Calculated properties

DD-PBE0 on HSE06 geometries run on HfZrO₄ (Pc, #7), yttrium substituting for zirconium paired with hydrogen at an interstitial site, polar orthorhombic phase, Hf and Zr in alternate (001) planes, charge +1, spin 1/2, about C1 symmetry, nucleus: Zr with 7 O at 2.07 to 2.20 Å and 1 H at 2.43 Å, 3.2 Å from the atom with the most spin (remark: a lower, rearranged state exists; the isotropic part is numerically unsure by about 3 MHz; the isotropic part lacks core polarization) finished: a_iso(⁹¹Zr) = 2.68 MHz
PBEsol on HSE06 geometries run on monoclinic ZrO2 (P21/c), Al on Zr's site next to Si on Zr's site, charge 0, spin 1/2, about C1 symmetry, nucleus: Zr with 7 O at 2.04 to 2.36 Å, 2.16 Å from the atom with the most spin (remark: a lower, rearranged state exists; the isotropic part is numerically unsure by about 3 MHz; the isotropic part lacks core polarization) finished: a_iso(⁹¹Zr) = 7.10 MHz